First-principles data

## NiVO4 in C2/c, #15
r²SCAN results
ΔHf: -1.9 eV/atom